DFT results

| Compound | Theory | Remark | Result |
|---|---|---|---|
| a single F adatom on Au(100) | transition-state theory on RPBE with r2SCAN+rVV10's prefactor | the same calculation in r2SCAN+rVV10 missed its lab check on barriers; only a scale, as the barrier is under 3 kT | adatom hop rate per path along the easy diffusion direction at 400 °C 3.3e+11 s⁻¹ |
| a single Ni adatom on Ag(111) under 1.5% of biaxial compression | transition-state theory on r2SCAN+rVV10 | not checked against measurements; only a scale, as the barrier is under 3 kT | adatom hop rate per path along the easy diffusion direction at 25 °C 1.5e+11 s⁻¹; adatom hop rate per path along the easy diffusion direction at 100 °C 2.6e+11 s⁻¹; adatom hop rate per path along the easy diffusion direction at 250 °C 4.6e+11 s⁻¹; adatom hop rate per path along the easy diffusion direction at 400 °C 6.5e+11 s⁻¹ |
| lone Co adatom on the Zr-alloyed Al(111) surface, with Zr in 25% of top-layer sites | transition-state theory on PBEsol with r2SCAN+rVV10's prefactor | not checked against measurements; the adatom is metastable, as it's lower once it enters or rearranges the surface; functionals disagree on its spin; the added element's arrangement is assumed | adatom hop rate per path along the easy diffusion direction at 25 °C 49000 s⁻¹; adatom hop rate per path along the easy diffusion direction at 100 °C 2e+06 s⁻¹; adatom hop rate per path along the easy diffusion direction at 250 °C 1.4e+08 s⁻¹; adatom hop rate per path along the easy diffusion direction at 400 °C 1.5e+09 s⁻¹ |
| single Ag adatom on F-terminated Si(111) (one F per surface Si atom) | transition-state theory on r2SCAN+rVV10 | this method missed its lab check on barriers; may depend on the cell and k-mesh; an idealized termination; only a scale, as the barrier is under 3 kT | adatom hop rate per path along the easy diffusion direction at 400 °C 9.8e+10 s⁻¹ |
| a single Ag adatom on W(110) under 3% of biaxial compression | transition-state theory on RPBE with r2SCAN+rVV10's prefactor | not checked against measurements; only a scale, as the barrier is under 3 kT | adatom hop rate per path along the easy diffusion direction at 400 °C 4.6e+10 s⁻¹ |
| individual Au adatom on Ru(0001) at +1.5% (tensile) in-plane biaxial strain | transition-state theory on r2SCAN+rVV10 | not checked against measurements; the program warned about an electronic state; only a scale, as the barrier is under 3 kT | adatom hop rate per path along the easy diffusion direction at 250 °C 7.8e+10 s⁻¹; adatom hop rate per path along the easy diffusion direction at 400 °C 1.4e+11 s⁻¹ |
| single In atom adsorbed on monolayer 1T-HfS$_2$ | transition-state theory on PBEsol with r2SCAN+rVV10's prefactor | the same calculation in r2SCAN+rVV10 missed its lab check on barriers; only a scale, as the barrier is under 3 kT | adatom hop rate per path along the easy diffusion direction at 250 °C 6.4e+10 s⁻¹; adatom hop rate per path along the easy diffusion direction at 400 °C 1.2e+11 s⁻¹ |
| a single Mo adatom on Cu(111) with Mn in a quarter of its top layer | transition-state theory on r2SCAN+rVV10 with PBEsol's prefactor | not checked against measurements; the search for paths was incomplete; functionals disagree on its spin; the added element's arrangement is assumed; only a scale, as the barrier is under 3 kT | adatom hop rate per path along the easy diffusion direction at 25 °C 9.6e+11 s⁻¹; adatom hop rate per path along the easy diffusion direction at 100 °C 1.3e+12 s⁻¹; adatom hop rate per path along the easy diffusion direction at 250 °C 1.7e+12 s⁻¹; adatom hop rate per path along the easy diffusion direction at 400 °C 2.1e+12 s⁻¹ |
| a single Ru adatom on Pt(111) with a quarter monolayer of C | transition-state theory on RPBE with r2SCAN+rVV10's prefactor | not checked against measurements; the added element's arrangement is assumed | adatom hop rate per path along the easy diffusion direction at 25 °C 1.4e-06 s⁻¹; adatom hop rate per path along the easy diffusion direction at 100 °C 0.0082 s⁻¹; adatom hop rate per path along the easy diffusion direction at 250 °C 160 s⁻¹; adatom hop rate per path along the easy diffusion direction at 400 °C 37000 s⁻¹ |
| isolated Al adatom on clean β-Si$_3$N$_4$(0001) | transition-state theory on PBEsol with r2SCAN+rVV10's prefactor | the same calculation in r2SCAN+rVV10 missed its lab check on barriers; it lies within the top layers, so is no ordinary adatom; the program warned about an electronic state; the surface is metastable, as it has a lower form | adatom hop rate per path along the easy diffusion direction at 25 °C 6.4e-14 s⁻¹; adatom hop rate per path along the easy diffusion direction at 100 °C 1.2e-08 s⁻¹; adatom hop rate per path along the easy diffusion direction at 250 °C 0.012 s⁻¹; adatom hop rate per path along the easy diffusion direction at 400 °C 26 s⁻¹ |
| single Pt atom adsorbed on monolayer 1T-PtSe$_2$ | transition-state theory on PBEsol with r2SCAN+rVV10's prefactor | the same calculation in r2SCAN+rVV10 missed its lab check on barriers | adatom hop rate per path along the easy diffusion direction at 25 °C 2.7e+09 s⁻¹; adatom hop rate per path along the easy diffusion direction at 100 °C 9.2e+09 s⁻¹; adatom hop rate per path along the easy diffusion direction at 250 °C 3.8e+10 s⁻¹ |